DFT results

| formula | symmetry | system | theory | result |
|---|---|---|---|---|
| (10$\bar{1}$1) Ta$_{2}$Mo$_{5}$ surface | R$\bar{3}$m | 7.6 Å slab | HSE06 hybrid DFT | calculated band gap E$_{g}$ 0.00 eV |
| (100) Ga$_{3}$NAsSb surface | Imm2 | 3.7 Å slab | DFT (PBEsol) | WF 4.51 eV |
| U$_{3}$Al$_{2}$Si$_{3}$ | I4cm | - | MS0 | density of states within about 0.4 eV of the Fermi energy 1.629 states/eV per atom |
| ScAgF$_{4}$ | P2$_{1}$/c | - | DFT (PBEsol) | mean atomic volume 14.4 Å³/atom |